{"formula": "Hf3TiBi4", "sg": "Pmmn", "case": "atomically thin sheet, 2 monolayers", "xc": "rVV10", "cleaving energy [J/m2]": 0.52}
{"formula": "WMo4S5Se5", "sg": "Cm", "case": "atomically thin sheet, 2 monolayers", "xc": "r2SCAN+D3(BJ)", "cleaving energy [J/m2]": 0.45}
{"formula": "LaFI2", "sg": "P63/mmc", "case": "atomically thin sheet, 4 monolayers", "xc": "BLYP+D3(BJ)", "cleaving energy [J/m2]": 0.52}
{"formula": "AlB3N2P2", "sg": "Cm", "case": "atomically thin sheet, 1 ML", "xc": "SevenNet-0+D3(BJ) (machine-learned potential)", "cleaving energy [J/m2]": 0.69}